Simulation summary

r2SCAN predicts that InMo3N5 (C2/m) has a calculated electronic band gap of 0.00 eV.
DD-r²SCANH with spin-orbit coupling predicts that monoclinic NbMg2N3 (Cc, No. 9) has a calculated electronic band gap of 2.68 eV.
HSE06 predicts that Ba3PbTe4 (Pm-3m) has a calculated electronic band gap of 1.81 eV.
r2SCAN predicts that trigonal RhCu2O2F (P-3m1, No. 164) has a calculated electronic band gap of 0.64 eV.
HSE06 gives MgB2C6 (P21/c) a calculated electronic band gap of 0.49 eV.
r2SCAN gives monoclinic ZrHf2N4 (C2/m, No. 12) a calculated electronic band gap of 1.26 eV.
r²SCAN+rVV10 gives monoclinic AlGa2SbSe3 (Cm, No. 8) a calculated electronic band gap of 0.37 eV.
r2SCAN predicts that trigonal W3Nb3CaNaO18 (P-3m1, No. 164) has a calculated electronic band gap of 2.08 eV.